[r2SCAN+rVV10] amorphous SiO2 surface with 4.1 OH groups per nm², band of the antisymmetric C-H stretch of CH3 bonded to N (4 modes per cell) at the reacting site after the step O-H* + O-Hf(NEtMe)3* → (O)2Hf(NEtMe)2* + HNEtMe (earlier: Hf(NEtMe)4 binds at O-H and loses NEtMe as HNEtMe), cell area 1.5 nm² (remark: not checked against measurements; one small patch, and a learned potential made the glass; the product may have lower forms): integrated IR absorption intensity per cell, polarised along the surface normal = 64 km/mol
[PBEsol] Si(001)-(2×1):H surface (termination intact outside the sites involved), band of the Si-H stretch of SiH2 bonded to two Si (the lower in wavenumber of 2 such; one mode per cell) at the reacting site before the step Cl* + H* → HCl(g) (with both atoms from the first of two neighbouring top atoms that aren't dimerised (SiH-Cl and SiH-H); each site atom also has an outer H), cell area 2.4 nm² (remark: not checked against measurements): integrated IR absorption intensity per cell, polarised along the surface normal = 2.9 km/mol
[r2SCAN+rVV10] (0001) surface of β-Si3N4 bearing 6.0 NH2 and 6.0 NH per square nanometer, band of the symmetric N-H stretch of NH2 bonded to Si (one mode per cell) at the reacting site before the step N-HfCl3* + NH3 → N-HfCl2(NH2)* + HCl (earlier: HfCl4 binds at N-H and loses Cl as HCl), cell area 1.5 nm² (remark: not checked against measurements): integrated IR absorption intensity per cell, polarised along the surface normal = 3.1 km/mol
[r2SCAN+rVV10] adsorbate-free Mo(110), band of the in-plane vibration of H bonded to three Mo (the higher in wavenumber of 2 such; one mode per cell) at the reacting site before the step Cl* + H* → HCl (earlier: HCl dissociates at a bond to H), cell area 1.1 nm² (remark: not checked against measurements): integrated IR absorption intensity per cell, polarised along the surface normal = 0.2 km/mol